DFT results

With rev-vdW-DF2, we obtain for MoNCl4* → MoCl4* + N* on the Mo/N-terminated β-Mo2N(001) surface (remark: the program warned about an electronic state; a much lower path may exist) a Mo-N distance in the transition state (breaking bond) of 2.90 Å, a magnitude of the transition state's imaginary frequency (rigid slab) of 55 cm-1, a net Bader charge on the adsorbate in the transition state of -2.57 e and a zero-point correction to the forward barrier of -0.02 eV. Calculations on the reaction Mo((CH3)3CN)2(N(CH3)2)2* → Mo((CH3)3CN)2(N(CH3)2)* + N(CH3)2* on Mo(321) with rev-vdW-DF2 yield a Mo-N distance in the transition state (breaking bond) of 2.86 Å, a magnitude of the transition state's imaginary frequency (rigid slab) of 32 cm-1, a net Bader charge on the adsorbate in the transition state of -2.07 e and a zero-point correction to the forward barrier of -0.03 eV.